Simulation summary

When a Re interstitial (Re_i) in V2AlC (vanadium aluminium carbide) [No. 194] is calculated with DFT-r2SCAN, the Re site moment, m(Re) is 0 μ_B, the relaxation volume is 17.8 Å³, the closest Re-Al contact is 2.29 angstrom and the closest Re-V contact is 2.49 angstrom.